Calculated properties

Within MACE-MPA-0 (machine-learned potential), In4 Ti7 (R-3m, no. 166) (+0.5% uniaxial deformation along [0001]) is found to have a strain energy of 0.234 meV atom⁻¹ and an axial stress under uniaxial loading (tensile positive) of 0.774 GPa.

Within SevenNet-0 (machine-learned potential), Mn3B4 (Immm) (+2% biaxial strain in the (010) plane, other dimensions held) is found to have a strain energy of 9.444 meV atom⁻¹ and a half-trace of the in-plane stress tensor (compression negative) of 9.107 GPa.

Within rVV10, carbonyl sulfide (COS) (R3m, no. 160) (biaxially strained by +2% in the (10-10) plane) is found to have a strain energy of 1.058 meV atom⁻¹ and a half-trace of the in-plane stress tensor (compression negative) of 0.388 GPa.

Within DFT (PBEsol), GaAl5As6 (Pmm2) (+2.4% biaxial strain in the (001) plane) is found to have a strain energy of 8.373 meV atom⁻¹ and a half-trace of the in-plane stress tensor (compression negative) of 2.405 GPa.

Cs2 Pd1 S2 (Cmc21, no. 36) (biaxially strained by -1.2% in the (100) plane) was studied in DFT (PBEsol), where its strain energy equals 1.806 meV atom⁻¹ and its half-trace of the in-plane stress tensor (compression negative) equals -0.837 GPa.

Within PET-OMat-S (machine-learned potential), Co1 Ni4 Pd1 (C2/m, no. 12) (+3% uniaxial deformation along [100]) is found to have a strain energy of 4.669 meV atom⁻¹ and an axial stress under uniaxial loading (tensile positive) of 4.404 GPa.

Mg1 Ni2 Te3 (P6322, no. 182) (biaxially strained by +0.8% in the (0001) plane) was studied in PET-OMat-S (machine-learned potential), where its strain energy equals 0.849 meV atom⁻¹ and its half-trace of the in-plane stress tensor (compression negative) equals 0.827 GPa.

molybdenum diphosphide (MoP2) (Cmc21, no. 36) (-0.75% uniaxial deformation along [100]) was studied in PET-OMAD-S (machine-learned potential), where its strain energy equals 0.502 meV atom⁻¹ and its axial stress under uniaxial loading (tensile positive) equals -1.480 GPa.

Within PET-OMat-S (machine-learned potential), Ni3 Pb4 Pd1 Pt4 (I4mm, no. 107) (biaxially strained by +1.5% in the (100) plane) is found to have a strain energy of 1.382 meV atom⁻¹ and a half-trace of the in-plane stress tensor (compression negative) of 0.709 GPa.

A sheet of Ge2S3Te (-0.8% biaxial strain in its plane) was studied in DFT (PBEsol) (remark: doubtful), where its strain energy equals 1.765 meV atom⁻¹.

Au3 Bi2 K1 Rb2 (R-3m, no. 166) (+3% shear, axes [0001] and [11-20]) was studied in PET-OMat-S (machine-learned potential), where its strain energy equals 0.639 meV atom⁻¹ and its shear component of the stress tensor equals 0.189 GPa.

Au3 Bi1 In1 (P3m1, no. 156) (biaxially strained by +1% in the (0001) plane) was studied in DFT (PBEsol) (remark: doubtful), where its strain energy equals 1.647 meV atom⁻¹.

Within PBEsol+D3, body-centered tetragonal indium (+2% uniaxial deformation along [001]) (remark: doubtful: the k-mesh, or the interpolation on it, may be too coarse) is found to have a strain energy of 1.245 meV atom⁻¹ and an axial stress under uniaxial loading (tensile positive) of 0.994 GPa.

Within PET-OMat-S+D3(BJ) (machine-learned potential), selenium (Se) (C2221, no. 20) (+0.5% uniaxial deformation along [100]) (remark: doubtful: it relaxed to a cell whose proportions differ from the given one's by over 8%) is found to have a strain energy of 0.215 meV atom⁻¹ and an axial stress under uniaxial loading (tensile positive) of 0.387 GPa.

Hg4 Mg3 Se2 Te5 (R3m, no. 160) (-1.6% uniaxial deformation along [0001]) was studied in r2SCAN meta-GGA, where its strain energy equals 1.385 meV atom⁻¹ and its axial stress under uniaxial loading (tensile positive) equals -0.837 GPa.

Within vdW-DF, Al1 Bi1 S1 (Cmc21, no. 36) (biaxially strained by -1% in the (001) plane) (remark: doubtful) is found to have a strain energy of 1.375 meV atom⁻¹.

Hf1 Rh5 Y4 (P4/mmm, no. 123) (under uniaxial strain of +1.5% in the [001] direction, other dimensions fixed) was studied in r2SCAN meta-GGA (remark: doubtful), where its strain energy equals 2.652 meV atom⁻¹.

Within r2SCAN meta-GGA, Cs1 Cu1 Rb4 Sb2 (R-3m, no. 166) (+1.5% shear, axes [0001] and [1-100]) is found to have a strain energy of 0.046 meV atom⁻¹ and a shear component of the stress tensor of 0.024 GPa.

rhombohedral bismuth (under uniaxial strain of +1.5% in the [11-20] direction, other dimensions fixed) was studied in PET-OMat-S (machine-learned potential), where its strain energy equals 1.501 meV atom⁻¹ and its axial stress under uniaxial loading (tensile positive) equals 0.881 GPa.

Within EAM (force field), Mo7 Ti1 (Cmmm, no. 65) (biaxially strained by -2% in the (100) plane) is found to have a strain energy of 16.96 meV atom⁻¹ and a half-trace of the in-plane stress tensor (compression negative) of -8.648 GPa.

Within DFT (PBEsol), Mg2AlBiO6 (R3) (+0.8% biaxial strain in the (0001) plane) is found to have a strain energy of 1.277 meV atom⁻¹ and a half-trace of the in-plane stress tensor (compression negative) of 2.678 GPa.

Within PET-MAD-S 1.6 (machine-learned potential), Cu1 Hf1 Li1 S4 Zn1 (P222, no. 16) (under uniaxial strain of +2% in the [010] direction, other dimensions fixed) is found to have a strain energy of 1.847 meV atom⁻¹ and an axial stress under uniaxial loading (tensile positive) of 1.430 GPa.

Ca1 Zn1 (Cmcm, no. 63) (+2.4% shear, axes [100] and [010]) was studied in PET-OMat-S (machine-learned potential), where its strain energy equals 0.847 meV atom⁻¹ and its shear component of the stress tensor equals 0.424 GPa.

La2PbI2 (R-3m) (-1% biaxial strain in the (001) plane) was studied in vdW-DF3-opt1, where its strain energy equals 1.382 meV atom⁻¹ and its half-trace of the in-plane stress tensor (compression negative) equals -0.550 GPa.